Computed values

Formula, Symmetry, Method, Basal-plane hole effective mass [m_e], Hole eff. mass (c direction) [m_e]
DyHIBr, No. 160, r²SCAN+rVV10, 0.85, 1.4
langasite-type strontium tantalum gallium silicate, -, r²SCAN, 20, 2.3